Crystal	Symmetry	System	Functional	Calculated band gap [eV]
Pd8SbP2	#12	ε_biax = -0.75% in the (100) plane	DFT (PBEsol)	0.0